DFT results

r²SCAN+U gives Fe3CrO6 (R32) a D_calc of 5.21 g/cm^3 and an energy relative to competing phases of 14 meV/atom.